Computed values

r²SCAN+rVV10 gives trigonal Mo3WAs8Te8 [P3m1, no. 156] a net magnetization of 0.00 μB per atom.

r2SCAN meta-GGA gives the (031) surface plane of orthorhombic Ni2Fe [Immm, no. 71] a γ_surf of 2.21 J m⁻².